First-principles data

crystal, system, theory, remark, result
amorphous In-Zn oxide (In:Zn = 1:2), "Zn atom (neighbours O at 1.92, 1.98 and 2.00 Å; H at 1.60 Å; nearest metal Zn at 2.69 Å; 1.6 Å from the defect) at an O vacancy holding one H (charge -1; as H on metal; the missing O was bonded to 1 In and 3 Zn; nearest metals Zn at 1.9 Å, Zn at 2.1 Å, In at 2.3 Å, Zn at 2.4 Å and Zn at 2.8 Å)", DFT (r2SCAN), "such values missed their lab check; a learned potential made the glass; it may ionize in a larger cell; metals trap two of the electrons, and in HSE06 such forms are almost never as stable as charge +1", ⁶⁷Zn quadrupole coupling constant (C_Q) 17.7 MHz; asymmetry parameter η of the electric field gradient tensor 0.64
amorphous In-Zn mixed oxide with a molar In-to-Zn ratio of 1:5, "Zn atom (bonded to 4 O at 1.89 to 2.09 Å), undefected host, quenched structure no. 5", HSE06 on r2SCAN geometries, such values missed their lab check; a learned potential made the glass, ⁶⁷Zn quadrupole coupling constant (C_Q) -22.7 MHz
low-density amorphous structure of InGaZnO4 at 5.24 grams per cubic centimetre, "Zn atom (bonded to 4 O; 3.18 Å from the defect) at interstitial H (charge +1; as a hydroxyl; nearest metals Zn at 2.4 Å, Zn at 2.4 Å, Zn at 2.7 Å, In at 2.8 Å and Ga at 2.9 Å)", LAK on r2SCAN geometries, such values missed their lab check; a learned potential made the glass; includes a lasting rearrangement of the glass, ⁶⁷Zn quadrupole coupling constant (C_Q) -10.6 MHz
amorphous In-Ga-Zn oxide (In:Ga:Zn = 1:1:4), "Zn atom (bonded to 4 O; 3.80 Å from the defect) at an O vacancy (charge +2; the missing O was bonded to 1 In, 1 Ga and 2 Zn; nearest metals Zn at 2.6 Å, In at 2.6 Å, Ga at 2.7 Å, Zn at 2.8 Å and Ga at 3.2 Å)", LAK on r2SCAN geometries, such values missed their lab check; a learned potential made the glass, ⁶⁷Zn quadrupole coupling constant (C_Q) 30.3 MHz